tetragonal NiCo4Sc5 (P4/mmm) | r2SCAN+rVV10 | electronic density of states near the Fermi level (within about 0.2 eV): 0.381 states/eV per atom | spin polarization P close to the Fermi level: 28.30 % | maximum local spin moment: 1.119 μ_B
trigonal V5WN3 (P3m1) | HSE06 | electronic density of states near the Fermi level (within about 0.2 eV): 0.417 states/eV per atom
cubic AlAu2Ti (Fm-3m) | PBEsol (remark: doubtful: the average over energy may be far from the value at the Fermi level itself, and can even change the other way) | electronic density of states near the Fermi level (within about 0.2 eV): 0.583 states/eV per atom
hexagonal Zr2YB6 (P6/mmm) | r2SCAN+rVV10 | electronic density of states near the Fermi level (within about 0.2 eV): 0.166 states/eV per atom
tetragonal GdTeSe2O (P4/nmm) | PBEsol+SOC | electronic density of states near the Fermi level (within about 0.2 eV): 0.144 states/eV per atom | maximum local spin moment: 6.732 μ_B | maximum absolute local orbital moment: 0.022 μ_B
monoclinic Pt3TeS5 (Cm), +3% uniaxial strain parallel to [010] | rVV10 | electronic density of states near the Fermi level (within about 0.2 eV): 0.153 states/eV per atom | elastic strain energy: 7.351 meV atom⁻¹ | uniaxial normal stress (compression negative): 3.846 GPa
orthorhombic RhLa2Ge (Amm2) | HSE06 | electronic density of states near the Fermi level (within about 0.2 eV): 0.673 states/eV per atom | average band velocity magnitude at EF: 3.468 10⁵ m/s | Hill shear modulus: 18.61 GPa | Hill Young's modulus EH: 51.33 GPa | polycrystalline Poisson's ratio ν (Hill average): 0.379 | longitudinal sound speed in the polycrystalline material: 3.586 km s⁻¹
tetragonal CuAu2Ti (P4mm) | r2SCAN | electronic density of states near the Fermi level (within about 0.2 eV): 0.565 states/eV per atom | average band velocity magnitude at EF: 3.580 10⁵ m/s | spin polarization P close to the Fermi level: 25.53 % | maximum local spin moment: 0.780 μ_B | intraband plasma frequency ωp (isotropic average): 4.131 eV | intraband plasma energy for polarisation parallel to the basal plane: 4.136 eV
Nb3Pt2 (I4/mmm) | PBEsol | electronic density of states near the Fermi level (within about 0.2 eV): 0.701 states/eV per atom | Hill shear modulus: 77.25 GPa | Hill Young's modulus EH: 209.2 GPa | elastic stiffness coefficient c11: 426.4 GPa | elastic stiffness coefficient c12: 113.3 GPa | elastic stiffness coefficient c13: 162.0 GPa
YTi2Rh3 (P4/mmm) | r2SCAN (remark: doubtful) | electronic density of states near the Fermi level (within about 0.2 eV): 0.593 states/eV per atom
orthorhombic InAlPBi (Pmc21) | PBEsol | electronic density of states near the Fermi level (within about 0.2 eV): 0.035 states/eV per atom | Hill shear modulus: 22.55 GPa | Hill Young's modulus EH: 59.33 GPa | polycrystalline Poisson's ratio ν (Hill average): 0.316 | longitudinal sound speed in the polycrystalline material: 3.844 km s⁻¹ | shear sound speed (polycrystalline): 1.996 km s⁻¹
Ni6GaAs (P4/mmm) | N12 | electronic density of states near the Fermi level (within about 0.2 eV): 0.680 states/eV per atom
MgScNi4 (F-43m) | r2SCAN | electronic density of states near the Fermi level (within about 0.2 eV): 0.743 states/eV per atom | intraband plasma frequency ωp (isotropic average): 3.933 eV | mean ρ0 × λ over crystal directions: 11.75 10⁻¹⁶ Ω m²
hexagonal RhIrV (P63/mmc) | PBEsol+SOC | electronic density of states near the Fermi level (within about 0.2 eV): 0.885 states/eV per atom
orthorhombic WTi (Cmmm) | PBEsol | electronic density of states near the Fermi level (within about 0.2 eV): 1.355 states/eV per atom | average band velocity magnitude at EF: 4.157 10⁵ m/s | intraband plasma frequency ωp (isotropic average): 7.034 eV | mean ρ0 × λ over crystal directions: 4.998 10⁻¹⁶ Ω m²
cubic Cu3PSe4 (P-43m), (001) biaxial strain, ε = -0.5% | r2SCAN | electronic density of states near the Fermi level (within about 0.2 eV): 0.318 states/eV per atom | elastic strain energy: 0.226 meV atom⁻¹ | average of the two in-plane principal stresses (tension taken as positive): -0.384 GPa